Simulation summary

At the PBEsol level, SnSrTi2O6 (Amm2, orthorhombic) shows a formation energy of -2.8 eV per atom.